3C-SiC (F-43m), Fe on Si's site, 3C polytype, charge 0, spin 2, about C3v symmetry, nucleus: C with 3 Si at 1.86 to 1.89 Å and 1 Fe at 1.97 Å, 1.97 Å from the atom with the most spin, mean of 3 alike / HSE06 (remark: may be spin-contaminated) / isotropic HFCC for ¹³C: 4.31 MHz / dipolar ¹³C hyperfine coupling constant T (A∥ = a_iso + 2T): 3.44 MHz / net unpaired spin inside the atomic Voronoi polyhedron: 0.115 electrons / s contribution to the site's PAW-sphere spin magnetisation: 0.003 electrons / integrated p spin density inside the atomic PAW sphere: 0.046 electrons
alpha-Al2O3 (R-3c), C on Al's site next to F on O's site, charge +3, spin 1/2, about C1 symmetry, nucleus: C with 3 O at 1.29 to 1.30 Å, part of the defect, 2.85 Å from the atom with the most spin / DD-PBE0 on HSE06 geometries / isotropic HFCC for ¹³C: -0.06 MHz / dipolar ¹³C hyperfine coupling constant T (A∥ = a_iso + 2T): 0.85 MHz / net unpaired spin inside the atomic Voronoi polyhedron: 0.001 electrons
diamond (C), As_C–C_i pair, charge 0, spin 1/2, about Cs symmetry, nucleus: C with 4 C at 1.38 to 1.55 Å, 1.38 Å from the atom with the most spin / HSE06 (remark: its atoms moved far from the named sites) / isotropic HFCC for ¹³C: -24.4 MHz / dipolar ¹³C hyperfine coupling constant T (A∥ = a_iso + 2T): -1.79 MHz / net unpaired spin inside the atomic Voronoi polyhedron: 0.002 electrons / s contribution to the site's PAW-sphere spin magnetisation: -0.004 electrons / integrated p spin density inside the atomic PAW sphere: -0.015 electrons